DFT-PBEsol run on CuAgY (space group I4mm) finished: formation energy = -0.2 eV per atom
DFT-PBEsol run on rubidium hexafluorobromate (space group R-3m) finished: formation energy = -1.6 eV per atom
SCAN run on AlKS₂ (space group C2/c) (remark: doubtful: it includes the strain energy of another functional's geometry) finished: formation energy = -1.5 eV per atom
DFT-HSE06 run on Nb2GaC (space group R-3m) (remark: doubtful: it includes the strain energy of another functional's geometry) finished: formation energy = -0.6 eV per atom